DFT results

Compound	Theory	Remark	Result
the Σ29 (520)[001] symmetric tilt grain boundary in fluorite NiSi2	r²SCAN	not checked against measurements; a lower structure may exist	grain boundary energy 1.045 J/m²; excess volume per area 0.40 Å
the asymmetric 46.4° grain boundary (12 -11 5)/(16 -3 -5) (Σ29) in CsCl-type RhAl	r²SCAN	not checked against measurements	grain boundary energy 1.65 J/m²
Σ17 (334)[1-10] symmetric tilt grain boundary in bcc Ta	r²SCAN	this method missed its lab check; may include another fault beside the boundary; a lower structure may exist	grain boundary energy 1.397 J/m²; excess volume per area 0.09 Å
asymmetric 61.9° grain boundary (1 -5 5)/(-7 -1 1) (Σ17) in fcc Al	GGA-PBEsol	not checked against measurements; sensitive to the k-points	grain boundary energy 0.39 J/m²